Computed values

With ωB97M-V//ωB97X-D3(BJ), we obtain for gaseous PdMe2(PMe3) (name: dimethyl(trimethylphosphine)palladium) a C 2p component of the MO hosting the attached electron after geometry relaxation of the anion of 34 %, a Pd 4d component of the MO hosting the attached electron after geometry relaxation of the anion of 26 %, a Pd 5s component of the MO hosting the attached electron after geometry relaxation of the anion of 12 %, a P 3p component of the MO hosting the attached electron after geometry relaxation of the anion of 7 %, a C 2s component of the MO hosting the attached electron after geometry relaxation of the anion of 7 % and a proportion of the added electron's orbital lying outside the occupied shells of the free atoms at the optimized anion geometry of 11 %.